Calculated properties

When SiO2 (quartz, P3121) is measured, the mean surface energy is 0.78 J/m² (powder). Calculations on the (0001) surface of low quartz (SiO₂) (5.5 Å thin film) with DFT (LDA) (remark: doubtful: it includes the strain energy of another functional's geometry) yield a surface energy of 2.51 J/m².
With DFT-PBEsol, we obtain for the (100) surface of HfNiGeSi (Pmn21) (7.8 Å film) a surface energy of 1.43 J/m².
Calculations on the (001) surface of B20 CoSi (P213) (6.6 Å film) with DFT-PBE (remark: doubtful: it includes the strain energy of another functional's geometry) yield a surface energy of 1.89 J/m².
With rVV10, we obtain for the (110) surface of LiFe₂ZnAs₂ (Pmma) (3.8 Å thin film) (remark: doubtful: it includes the strain energy of another functional's geometry) a surface energy of 1.17 J/m².
With PET-MAD-S 1.6 (machine-learned potential), we obtain for the (010) surface of HfTiCSi (Pmc21) (14.4 Å film) a surface energy of 2.11 J/m².
With DFT-PBEsol, we obtain for the (100) surface of InGa₂PSb₂ (I-4m2) (8.5 Å thin film) a surface energy of 0.49 J/m².
Calculations on the (010) surface of In₂GaAl₃P₃As₃ (Cm) (18.2 Å thin film) with r2SCAN+D3(BJ) (remark: doubtful: it includes the strain energy of another functional's geometry) yield a surface energy of 0.96 J/m².
With rev-vdW-DF2, we obtain for the (110) surface of ordered Sn₀.₇₅Si₀.₂₅ (I-42d) (11.2 Å thin film) (remark: doubtful: it includes the strain energy of another functional's geometry) a surface energy of 0.53 J/m².
Calculations on the (001) surface of α-MoGe₂ (12.8 Å thin film) with DFT-PBE (remark: doubtful: it includes the strain energy of another functional's geometry) yield a surface energy of 2.19 J/m².
Calculations on the (010) surface of MgZn2O3 (Imm2) (9.7 Å film) with DFT-PBE (remark: doubtful: it includes the strain energy of another functional's geometry) yield a surface energy of 0.95 J/m².
Calculations on the (100) surface of MoGeSi (Pnma) (9.3 Å thin film) with MACE-MPA-0 (machine-learned potential) yield a surface energy of 1.77 J/m².
Measurements on Cr (Im-3m) find a mean surface energy of 2.3 J/m² (at the melting point). With r2SCAN+rVV10, we obtain for the (111) surface of alpha-Cr (4.1 Å thin film) (remark: doubtful: it includes the strain energy of another functional's geometry) a surface energy of 3.88 J/m².
With MACE-MPA-0 (machine-learned potential), we obtain for the (11-20) surface of AgInTe₂ (R-3m) (8.4 Å thin film) a surface energy of 0.23 J/m².
With DFT-PBE, we obtain for the (11-20) surface of B3P2Sb (P3m1) (8.5 Å film) a surface energy of 1.17 J/m².
With MACE-MPA-0 (machine-learned potential), we obtain for the (001) surface of rutile SnO2 (P42/mnm) (8.0 Å film) a surface energy of 1.91 J/m².
Calculations on the (11-20) surface of CsRbH2 (R-3m) (8.6 Å film) with PBE+D4 (remark: doubtful: it includes the strain energy of another functional's geometry) yield a surface energy of 0.30 J/m².